{"compound": "NaGdSe₂", "space_group": "R3̄m, No. 166", "method": "r2SCAN+rVV10", "net moment [μB/atom]": 0.00}
{"compound": "Rb₂ZrI₆", "space_group": "P3̄m1, No. 164", "method": "r2SCAN+rVV10", "net moment [μB/atom]": 0.00}
{"compound": "FrBeHBr₂", "space_group": "P2₁2₁2₁, No. 19", "method": "HSE06+D3", "net moment [μB/atom]": 0.00}
{"compound": "Sr₂CoRhO₆", "space_group": "P1̄, No. 2", "method": "r2SCAN+U", "net moment [μB/atom]": 0.03}
{"compound": "LuMnPt", "space_group": "P6̄2m, No. 189", "method": "r²SCAN", "net moment [μB/atom]": 0.00}
{"compound": "CsBaF3", "space_group": "R3c", "method": "r²SCAN", "net moment [μB/atom]": 0.00}
{"compound": "Ti2Cd4O", "space_group": "P-3m1", "method": "r²SCAN", "net moment [μB/atom]": 0.00}
{"compound": "Cs₅Lu₃Cr₂S₁₀", "space_group": "R3̄m, No. 166", "method": "r2SCAN+rVV10", "remark": "the magnetic order is undecided", "net moment [μB/atom]": 0.00}
{"compound": "CsMoO₃", "space_group": "P4mm, No. 99", "method": "rev-vdW-DF2", "net moment [μB/atom]": 0.00}
{"compound": "Dy₂CO", "space_group": "R3̄m, No. 166", "method": "r²SCAN", "remark": "4f moments left out", "net moment [μB/atom]": 0.00}
{"compound": "UPt₂Cd₂", "space_group": "I4/mmm, No. 139", "method": "r²SCAN", "net moment [μB/atom]": 0.00}
{"compound": "Li₂MoAl", "space_group": "P4/nmm, No. 129", "method": "r²SCAN", "net moment [μB/atom]": 0.00}
{"compound": "HfTa3Te", "space_group": "P4/nmm", "method": "r2SCAN+rVV10", "net moment [μB/atom]": 0.00}
{"compound": "Cr2MnP", "space_group": "I-42m", "method": "PBE", "net moment [μB/atom]": 0.34}
{"compound": "Ba₂InBSe₅", "space_group": "P2/m, No. 10", "method": "PBE", "net moment [μB/atom]": 0.00}
{"compound": "K₂LiMoCl₆", "space_group": "R3, No. 146", "method": "r2SCAN+U+rVV10", "remark": "the magnetic order is undecided", "net moment [μB/atom]": 0.10}
{"compound": "alpha-V₂O₅", "method": "r2SCAN+U", "net moment [μB/atom]": 0.00}
{"compound": "clinocervantite (SbO₂)", "method": "r²SCAN", "net moment [μB/atom]": 0.00}
{"compound": "Sr₃Ca₂Al₆", "space_group": "P6̄m2, No. 187", "method": "r²SCAN", "net moment [μB/atom]": 0.00}
{"compound": "Ag₂Se", "space_group": "Cmcm, No. 63", "method": "r2SCAN+rVV10", "net moment [μB/atom]": 0.00}
{"compound": "La2I2Br", "space_group": "C2/m", "method": "r2SCAN+D4", "net moment [μB/atom]": 0.00}
{"compound": "LiTl₂InF₆", "space_group": "Fm3̄m, No. 225", "method": "PBE0", "net moment [μB/atom]": 0.00}
{"compound": "NaVF₃", "space_group": "R3̄c, No. 167", "method": "r2SCAN+U+rVV10", "net moment [μB/atom]": 0.00}
{"compound": "TaOsSi", "space_group": "Pnma, No. 62", "method": "PBE", "net moment [μB/atom]": 0.00}
{"compound": "UO₂(SeO₃)", "space_group": "P2₁/m, No. 11", "method": "PBE", "net moment [μB/atom]": 0.00}
{"compound": "TaFeB", "space_group": "P-62m", "method": "r²SCAN", "remark": "the magnetic order is undecided", "net moment [μB/atom]": 0.00}
{"compound": "Cs₂TiGa₂As₄", "space_group": "P4₂/mcm, No. 132", "method": "r2SCAN+rVV10", "net moment [μB/atom]": 0.00}
{"compound": "Sr₂MnMoO₆", "space_group": "I4/mmm, No. 139", "method": "r²SCAN", "net moment [μB/atom]": 0.40}
{"compound": "NiSe₃I₂", "space_group": "P1̄, No. 2", "method": "r2SCAN+rVV10", "net moment [μB/atom]": 0.00}
{"compound": "BiTeF", "space_group": "P3m1, No. 156", "method": "r2SCAN+rVV10", "net moment [μB/atom]": 0.00}
{"compound": "VO₂F", "space_group": "Cc, No. 9", "method": "r²SCAN", "net moment [μB/atom]": 0.00}
{"compound": "Ta₃CoB₆", "space_group": "Pmmn, No. 59", "method": "PBE", "net moment [μB/atom]": 0.00}